thermal ALD of NiSi on Ni/Si-terminated NiSi(111) from Ni(Me-amd)2, then SiHCl3, then H2, doses: 10 Pa for 2 s then 100 Pa for 10 s then 100 Pa for 10 s, with 5 s purges, Me-amd: N,N'-dimethylacetamidinate; a mean-field microkinetic model on r2SCAN+rVV10//rev-vdW-DF2 (worse than guessing on published processes) (remark: this model missed its lab check; growth from the precursor alone may be false; the precursor already loosens a ligand as it lands; the model has no sink for the precursor's carbon, so any that stays limits growth; unlimited, CVD-like growth from an endless supply of gas, off the film's composition, with solid C favoured); net per-cycle Ni growth at 200 °C 2.6 atoms/nm²; net per-cycle Si growth at 200 °C 0.00 atoms/nm²; net per-cycle Ni growth at 300 °C 100 atoms/nm²; net per-cycle Si growth at 300 °C 0.00 atoms/nm²; net per-cycle Ni growth at 400 °C 3100 atoms/nm²; net per-cycle Si growth at 400 °C 0.00 atoms/nm²
thermally driven atomic layer deposition of NiSi2 on the Si termination of NiSi2(111) by alternating exposure to Ni(iPr-DAB)2 and then SiH4, doses: 10 Pa for 2 s then 100 Pa for 10 s, with 5 s purges, iPr-dad: 1,4-diisopropyl-1,4-diazabutadiene; a mean-field microkinetic model on optB88-vdW//rev-vdW-DF2 (worse than guessing on published processes) (remark: this model missed its lab check; growth from the precursor alone may be false; the model has no sink for the precursor's carbon, so any that stays limits growth; no growth of NiSi2, with solid SiC favoured; that may be false, as this functional puts deposition too far uphill); net per-cycle Ni growth at 100 °C 0.00 atoms/nm²; net per-cycle Si growth at 100 °C 0.00 atoms/nm²
thermal ALD of Ni2Si on Ni-terminated δ-Ni2Si(100) (axes b < a < c) from Ni(Me-amd)2, then SiCl4, then H2, doses: 10 Pa for 2 s then 100 Pa for 10 s then 100 Pa for 10 s, with 5 s purges, Me-amd: N,N'-dimethylacetamidinate; a mean-field microkinetic model on r2SCAN+rVV10//rev-vdW-DF2 (worse than guessing on published processes) (remark: this model missed its lab check; growth from the precursor alone may be false; the precursor already loosens a ligand as it lands; the model has no sink for the precursor's carbon, so any that stays limits growth; unlimited, CVD-like growth from an endless supply of gas, off the film's composition, with solid C favoured); net per-cycle Ni growth at 100 °C 38 atoms/nm²; net per-cycle Si growth at 100 °C 0.025 atoms/nm²; net per-cycle Ni growth at 200 °C 15000 atoms/nm²; net per-cycle Si growth at 200 °C 0.57 atoms/nm²; net per-cycle Ni growth at 300 °C 130000 atoms/nm²; net per-cycle Si growth at 300 °C 1.2 atoms/nm²